SnGeO3 (R-3, rhombohedral); a calculation of effective masses (r2SCAN on HSE06's structure, without spin-orbit coupling); mean hole mass in r2SCAN 0.66 mₑ; density-of-states mass of the electrons 3.75 mₑ; electron mass in the lightest direction 0.90 mₑ; electron mass in the heaviest direction 1.54 mₑ; electrons' distance to the next band at their edge 0.82 eV; density-of-states mass of the holes 0.78 mₑ